When the reactant complex of the gas-phase reaction Hf(CH3O)3Cp + HOSiH2OSiH2OH → Hf(OSiH2OSiH2OH)(CH3O)2Cp + CH3OH (singlet; second reactant: a molecular model of a pair of neighbouring silanols; surface modeled: silica) is calculated with r2SCAN-D4//ωB97X-D3(BJ) (remark: not checked against measurements), the relative enthalpy at 298 K (vs. separated reactants) is -71.7 kJ/mol.

We ran PW6B95-D3(BJ)//ωB97X-D3(BJ) on the reactant complex of the gas-phase ligand exchange ScCl3 + Al(CH3)3 → Sc(CH3)Cl2 + Al(CH3)2Cl (singlet) (remark: not checked against measurements) and found that its relative enthalpy at 298 K (vs. separated reactants) is -78.1 kJ/mol.